When Ga0.5In0.5P (alloy, F-43m) is measured, the band gap is 1.9 eV (298 K, direct, random alloy (disordered Ga/In)). indium gallium phosphide (InGaP2) in P3m1 was studied in HSE, where its theoretical min. direct gap equals 1.512 eV.
Ta3Al3C5 in P63/mmc (at 5 GPa) was studied in GGA-PBEsol, where its average volume per atom equals 10.8 Å3/atom.
alpha-Ta2C in P-3m1 (+2% biaxial strain in the (0001) plane, other dimensions held) was studied in GGA-PBEsol, where its average nearest-neighbor distance equals 2.204 Å, its minimum first-shell coordination distance d_min of C equals 2.204 Å and its largest C–ligand distance in the first coordination shell equals 2.204 Å.
zirconium aluminum antimonide (Zr6AlSb) in C2/m was studied in GGA-PBE, where its theoretical Eg equals 0.00 eV.
Within r²SCAN, Ge3SiO8 in C2/m is found to have a CBM effective mass of 0.31 m_e.
tin lead sulfide (SnPbS2) in R-3m was studied in MACE-MPA-0 (machine-learned potential), where its average volume per atom equals 26.2 Å3/atom.
Within LDA, zirconium titanium nitride (ZrTiN2) in P4/mmm (uniaxial strain ε = -0.5% along [001]) is found to have a density of states N(E) averaged over approximately EF ± 0.2 eV of 0.395 states/eV per atom and an average Fermi velocity of 7.651 10⁵ m/s.
HfZn2SiO6 in R3 was studied in GGA-PBE (remark: doubtful: it includes the strain energy of another functional's geometry), where its ΔEf equals -2.31 eV per atom.